formula	system	theory	remark	result
Cl_O in a-HfO2 between ruthenium electrodes with (0001) surfaces	interface 1, a-HfO2 side, 8.6 Å from the electrode's surface plane, site bonded to 3 Hf, 10.5×10¹³ /cm²	r²SCAN	one site in one model; includes a wider rearrangement of the stack; not checked against measurements	formation energy at the electrode's Fermi level (against Cl2 molecules and O2 molecules) 1.72 eV
O vacancy in a stack of monoclinic HfO2(010) sandwiched between Mo(110) electrodes	distance to the outermost electrode plane 6.7 Å, interface 1, in HfO2 (monoclinic), coordination 4 Hf, sheet density 9.4×10¹³ cm⁻²	r²SCAN	one site in one model; not checked against measurements	formation energy at the electrode's Fermi level (against O2 molecules) 6.76 eV; scavenging energy to move this site's O into the electrode (negative if favourable) (between the electrode's inner atoms) 5.99 eV; energy to move this site's O to the nearer interface (negative if favourable) 2.08 eV